Simulation summary

Q: What does PBEsol give for In2GaAl3N6 [Cm]?
A: The energy of formation is -0.80 eV per atom.

Task: estimate the MACE-MPA-0 (machine-learned potential) result for Mn substituting for Pt in Ir2PtCu2Al3 [Cmm2] (1 in 4).
Answer: substitution energy 0.23 eV

Q: What does LDA give for Ge3Si12P [P1] (pair in the close arrangement) (remark: doubtful: it includes the strain energy of another functional's geometry)?
A: The interaction energy of the pair (negative for attraction) is 0.464 eV.

Task: estimate the rev-vdW-DF2 result for a neutral Ge vacancy in PtGeSb2Te5 [P3m1] (36-atom cell).
Answer: density of states within about 0.4 eV of the Fermi level 0.500 states/eV per atom

Q: What does HSE06 give for a (11-20) surface slab of LiGaSe2 (thickness t ≈ 8 Å (ordered-cell indices))?
A: The electron affinity is 4.12 eV.

Q: What does r2SCAN give for Nb3BC [Pmc21]?
A: The density of states within about 0.4 eV of the Fermi level is 0.324 states/eV per atom and the energy of mixing from Nb3B2 and Nb3C2 in the P4/mbm structure is -5.452 meV/atom.

Q: What does PBE give for the (11-20) surface of InGaAlAs3 [P3m1] (6.2 Å film)?
A: The ionization potential is 5.12 eV.

Task: estimate the WC result for a neutral vacancy on the Ba sublattice in cubic double perovskite Ba2NaOsO6 (cell size N_atoms = 30) (remark: doubtful).
Answer: density of states within about 0.4 eV of the Fermi level 0.190 states/eV per atom

Task: estimate the LDA result for wurtzite ZnO.
Answer: energy of formation -1.74 eV per atom
Measurements on it find a formation enthalpy of -348.3 kJ/mol (zincite, 298 K).

Q: What does LDA give for the (0001) surface of alpha-Zr [P63/mmc] (10.2 Å film)?
A: The work function is 4.64 eV.
Experiment gives Zr (P63/mmc) a work function of 4.21 eV (polycrystal, thermionic).

Task: estimate the PBEsol result for a neutral vacancy on the Se sublattice in 1T-PtSe2 (Pt-rich limit, 27-atom supercell).
Answer: defect formation energy 1.57 eV

Task: estimate the r2SCAN result for a neutral H interstitial in A15 Nb3Ga [Pm-3n] (32-atom cell).
Answer: largest shift of a host atom 0.086 Å